1. Sr4Al3Ga3 intermetallic (Amm2): r²SCAN formation enthalpy -0.4 eV per atom
2. TaTiCo6 intermetallic (Pmm2): r2SCAN+rVV10 (remark: doubtful: it includes the strain energy of another functional's geometry) formation enthalpy -0.1 eV per atom
3. Cu2Sb2Se5 (C2/m), 2D form, layer number N = 1: LDA (remark: doubtful: it includes the strain energy of another functional's geometry) formation enthalpy 0.0 eV per atom
4. indium gallium aluminum nitride (InGa3Al2N6) (C2): r²SCAN formation enthalpy -0.8 eV per atom
5. Al4SnSiSe2 (I-4): HSE06 formation enthalpy -0.3 eV per atom
6. titanium germanide (Ti2Ge) (I4/mcm): AM05 (remark: doubtful: it includes the strain energy of another functional's geometry) formation enthalpy -0.6 eV per atom
7. barium aluminum silicide (BaAl2Si2) (I4/mmm): HSE06 (remark: doubtful: it includes the strain energy of another functional's geometry) formation enthalpy -0.3 eV per atom
8. Mn2Fe2CoPd2Ni (Fmmm): HSE06 (remark: doubtful: it includes the strain energy of another functional's geometry) formation enthalpy -0.2 eV per atom
9. AuCu2 (I4/mmm): N12 (remark: doubtful: it includes the strain energy of another functional's geometry) formation enthalpy 0.0 eV per atom
10. zirconium tantalum telluride (Zr2TaTe6) (C2/m): LDA (remark: doubtful: it includes the strain energy of another functional's geometry) formation enthalpy -0.7 eV per atom
11. beryllium oxide (BeO2) (Pa-3): LDA (remark: doubtful: it includes the strain energy of another functional's geometry) formation enthalpy -1.8 eV per atom
12. lanthanum tantalum niobium oxide (La2TaNbO8) (C2): optB88-vdW formation enthalpy -3.6 eV per atom
13. RhPt2Zn intermetallic (I4/mmm): PET-OMat-S (machine-learned potential) formation enthalpy -0.3 eV per atom
14. Sr2Ca3Zn2 intermetallic (C2/m): HSE06 (remark: doubtful: it includes the strain energy of another functional's geometry) formation enthalpy -0.1 eV per atom
15. Ni2AgSn (Ama2): rMS-RPBEl (remark: doubtful: it includes the strain energy of another functional's geometry) formation enthalpy 0.0 eV per atom
16. Pd2PtB2 (C2): BLYP (remark: doubtful: it includes the strain energy of another functional's geometry) formation enthalpy -0.1 eV per atom